When a neutral vacancy on the nickel sublattice (V_{Ni}) (10-fold site) in AsGeNi5 in P4/mmm (28-site supercell, all Δμ = 0 relative to the elemental phases) is calculated with PBEsol, the ΔE_f is 0.8 eV.
We ran mBEEF on a neutral Se vacancy (site 5 of 5) in TaPt2SSe5 in P3m1 (36-atom cell, from the pure elements) (remark: doubtful: it includes the strain energy of another functional's geometry) and found that its ΔE_f is 1.6 eV.